Computed values

carbon (C) (space group Fd3̄m), cobalt at a substitutional site | r²SCAN | distance from the Co atom to its nearest neighbour, C (charge -2) 1.76 Å | displacement of the Co atom from the lattice site (charge -2) 0.00 Å
adsorbate-free Si(001)-(2×1), reaction SnH4(g) → SnH3* + H* (dissociative adsorption; SnH3 goes to the Ge atom and H to the Si atom) at neighbouring atoms of two dimers in one row (bare Si and bare Ge), 2.36 nm² cell | r²SCAN+rVV10 | zero-point correction to the adsorption energy before reaction 0.03 eV | zero-point correction to the reaction energy (from the separated reactants to the product) 0.04 eV
amorphous InZnO_x (In/Zn = 1/3), Zn atom (bonded to 4 O; 2.60 Å from the defect) at interstitial H (charge -1; as a hydroxyl; nearest metals Zn at 2.6 Å, In at 2.7 Å, In at 2.8 Å, Zn at 2.9 Å and Zn at 2.9 Å) | r²SCAN (remark: such values missed their lab check; a learned potential made the glass; it may ionize in a larger cell; metals trap two of the electrons, and in HSE06 such forms are almost never as stable as charge +1) | quadrupole coupling C_Q of ⁶⁷Zn 10.1 MHz | field-gradient asymmetry η 0.14
rearranged form of amorphous SiO2 with F, one impact of a neutral 35 eV Ar atom, incident along the normal, on a line that passes 0.56 Å from F 1.4 Å below the top and 0.92 Å from Si 2.3 Å below the top, slab at 0 K, depths below the host's highest atom, negative above it | r²SCAN molecular dynamics (remark: the total energy wasn't well conserved; one trajectory, not a mean; a learned potential made the glass) | kinetic energy of the slab (at 1 fs) 0.00 eV | kinetic energy of the slab (at 6 fs) 0.00 eV | kinetic energy of the slab (at 11 fs) 0.05 eV | kinetic energy of the slab (at 16.5 fs) 3.06 eV | kinetic energy of the slab (at 17.8 fs) 5.65 eV | kinetic energy of the slab (at 24.5 fs) 20.75 eV
amorphous InGaZnO₄ with a low mass density of 5.53 g cm⁻³, O atom (bonded to 1 In, 1 Ga and 1 Zn; 3.05 Å from the defect) at an O vacancy (charge 0; the missing O was bonded to 1 In, 2 Ga and 1 Zn; nearest metals Zn at 1.5 Å, Ga at 1.7 Å, Ga at 2.3 Å, In at 2.4 Å and Ga at 3.7 Å) | HSE06 on r²SCAN geometries (remark: such values missed their lab check; a learned potential made the glass) | quadrupole coupling C_Q of ¹⁷O 4.36 MHz
elementary step Si₂Cl₆* → SiCl₂SiCl₃* + Cl* at the Ni/Si-terminated (111) surface of NiSi | rev-vdW-DF2 | Cl-Si distance in the transition state (breaking bond) 2.18 Å | magnitude of the transition state's imaginary frequency (rigid slab) 53 cm-1 | net Bader charge on the adsorbate in the transition state -0.38 e | zero-point correction to the forward barrier -0.03 eV
scandium trialuminide (Al₃Sc) (space group Pm3̄m), substrate-free layer, 0.61 nm thick, parallel to the (100) plane, 3 atomic layers, both faces Al-terminated, with 6 N atoms/nm² adsorbed in an ordered layer on the top face, 300 K, current along [010] | PBEsol on rescaled r²SCAN geometries (remark: not checked against measurements) | ballistic conductance per width (Fermi level shifted by -0.2 eV) 4.60 G₀/nm | ballistic conductance per width (Fermi level shifted by -0.1 eV) 3.63 G₀/nm | ballistic conductance per width (Fermi level shifted by +0.1 eV) 2.83 G₀/nm | ballistic conductance per width (Fermi level shifted by +0.2 eV) 2.96 G₀/nm
diamond cubic Si (space group Fd-3m), interstitial Mo, charge +1, spin 1/2, about C3v symmetry, nucleus: Si with 4 Si at 2.35 to 2.46 Å and 1 Mo at 2.72 Å, 2.72 Å from the atom with the most spin, mean of 3 alike | PBEsol on HSE06 geometries (remark: sensitive to the k-mesh) | net spin on the atom (in its Voronoi cell) 0.035 electrons
surface decomposition of CH₃CH₂CHC* to CH₃CHCHC* + H* on the Si termination of Mo₃Si(110) | harmonic transition-state theory on optB88-vdW//rev-vdW-DF2 (remark: the same calculation in rev-vdW-DF2 missed its lab check on barriers) | log10 of the forward rate constant in s⁻¹ (200 °C) 2.0 | log10 of the forward rate constant in s⁻¹ (300 °C) 3.9 | log10 of the forward rate constant in s⁻¹ (400 °C) 5.2 | log10 of the backward rate constant in s⁻¹ (300 °C, per site at unit coverages) 6.5
formation of 2 carbon adatoms from surface-bound C2 on the molybdenum (321) face | optB88-vdW//rev-vdW-DF2 (remark: the same calculation in rev-vdW-DF2 missed its lab check) | activation barrier from the adsorbed reactant 1.66 eV
gas-phase dissociative ionization e⁻ + Ga(CH2tBu)Cl2 → GaCl2 + CH2tBu⁺ (rearranged) + 2 e⁻ | PBE0-D3(BJ)//ωB97X-D3(BJ) (remark: not checked against measurements) | thermochemical threshold energy at 0 K 9.46 eV
C2H4 adsorbed on Al/Ni-terminated NiAl(110) precovered with 4.3 CN per nm², 0.94 nm² cell | rev-vdW-DF2 (remark: the search may have missed a lower arrangement of the layer) | shortest bond from adsorbate C to surface Ni 2.08 Å | longest C-H bond length within the adsorbate 1.10 Å | C-C bond length within the adsorbate 1.42 Å
amorphous phase of In-Ga-Zn-O with 1:1:2 cation stoichiometry, O atom (bonded to 1 In and 3 Zn; to 4 Zn without the defect; 2.20 Å from the defect) at an O vacancy (charge +2; the missing O was bonded to 2 In and 2 Zn; nearest metals Zn at 2.1 Å, In at 2.1 Å, In at 2.5 Å, Zn at 2.7 Å and Zn at 3.3 Å) | r²SCAN (remark: such values missed their lab check; a learned potential made the glass) | quadrupole coupling C_Q of ¹⁷O 4.06 MHz | field-gradient asymmetry η 0.84
bare W(110), reaction [C4H7O]* + Hf(NMe2)4 → NMe2* + [C4H7O]Hf(NMe2)3* (Hf(NMe2)4 = tetrakis(dimethylamido)hafnium) at a full inhibitor layer of butanal (bound by butanal → C4H7O* + ½ H2; 4.0 per nm²), less one molecule per cell,, 1.48 nm² cell, gas at 10 Pa | transition-state theory on optB88-vdW//r²SCAN+rVV10 (remark: not checked against measurements; with estimated vibrations) | log10 of the rate constant of the reaction from the adsorbed state in s⁻¹ (250 °C) -6.1
clean m-HfO₂(1̄11), surface Hf atom (bonded to 6 O, and to Cl of the adsorbate; 1.3 Å below the adsorbate-free surface's top heavy atom) beside intact adsorbed AlMe2Cl, coverage 0.76 per nm² | PBEsol ΔSCF on r²SCAN+rVV10 geometries (remark: its lab check passed, but had no case like this; its calibration, in a metal, may not carry over; less sure for a transition metal in a compound) | core-level Hf 4f7/2 binding energy (from the vacuum level of the adsorbate-free surface, calibrated to one measured line) 21.34 eV
oxygen vacancy in amorphous indium–gallium–zinc oxide (In:Ga:Zn atomic ratio 2:1:2), mean over samples | DD-PBE0 + transition-state theory with r²SCAN prefactors (remark: a learned potential made the glass; not checked against measurements) | activation energy of the defect's diffusivity (charge +2, 100 to 400 °C) 1.41 eV
the gas-phase reaction AlFI2 → AlF + I2 | optB88-vdW//PBE0-D3(BJ) (remark: not checked against measurements) | reaction enthalpy at 298 K 292.5 kJ/mol
amorphous In₂O₃ (a-In₂O₃), O atom (bonded to 3 In at 2.09 to 2.15 Å), defect-free, quenched sample 3 | HSE06 on r²SCAN geometries (remark: such values missed their lab check; a learned potential made the glass) | quadrupole coupling C_Q of ¹⁷O 5.21 MHz
calcium–scandium neutral-atom pair in isolation, lowest electronic state found, relative to the separate atoms | scalar-relativistic LDA (remark: not checked against measurements) | interaction energy (1.1 Å apart) 55.11 eV | interaction energy (1.2 Å apart) 36.99 eV | interaction energy (1.3 Å apart) 24.78 eV | interaction energy (1.4 Å apart) 16.41 eV | interaction energy (1.5 Å apart) 10.71 eV | interaction energy (1.6 Å apart) 6.888 eV
amorphous In-Ga-Zn oxide (In:Ga:Zn = 3:1:2), In atom (bonded to 6 O at 2.09 to 2.63 Å), defect-free, quenched sample 4 | HSE06 on r²SCAN geometries (remark: such values missed their lab check, which had only other elements; a learned potential made the glass) | quadrupole coupling C_Q of ¹¹⁵In 310 MHz
beta-trisilicon tetranitride, interstitial iron, net spin 3 μB at charge -1 and 2 μB at charge -2, in a metastable form at charge -1 | HSE06 (remark: such energies were too low in their lab check) | vertical emission energy if radiative (electron capture at charge -1) 0.17 eV | vertical photoionization energy (electron release from charge -2) 2.67 eV | vertical emission energy if radiative (hole capture at charge -2) 3.10 eV | vertical photoionization energy (hole release from charge -1) 5.60 eV
gaseous CuF(NH2)⁺, triplet, cation of: amidofluorocopper | r²SCAN-D4//ωB97X-D3(BJ) (remark: the singlet is spin-contaminated, so the true gap is probably about twice this; a ground state's spin is unsure) | electronic energy of the singlet relative to the triplet 0.03 eV
the gas-phase dissociative ionization e⁻ + Si(iBu)Cl2 → Si(iBu)Cl + Cl⁺ + 2 e⁻ | PBE0-D3(BJ)//ωB97X-D3(BJ) (remark: not checked against measurements) | thermochemical threshold energy at 0 K 16.55 eV
gas-phase reaction [Be(NMe2)2]2 → 2 Be(NMe2)2 | ωB97M(2)//PBE0-D3(BJ) (remark: not checked against measurements) | dissociation enthalpy at 298 K 225.1 kJ/mol